Computed values

C1 Co1 Y2 Zn1 (No. 123) was studied in SCAN+rVV10, where its ΔEf equals -0.4 eV per atom.